Calculated properties

When Fe2B7 in Pbam is calculated with r2SCAN (remark: metallic, and in good metals electrons carry most of the heat), the K/G is 1.25, the longitudinal sound velocity is 10.7 km/s, the transverse elastic wave velocity v_t is 6.66 km/s, the average speed of sound is 7.34 km/s, the Debye temperature (Θ_D) is 1135 K and the κ_ph,min is 3.6 W m⁻¹ K⁻¹.
When barium squarate (BaC4O4) in I4/mcm is calculated with r2SCAN, the K/G is 2.73, the longitudinal sound velocity is 4.92 km/s, the transverse elastic wave velocity v_t is 2.44 km/s, the average speed of sound is 2.74 km/s, the Debye temperature (Θ_D) is 338 K and the κ_ph,min is 0.94 W m⁻¹ K⁻¹.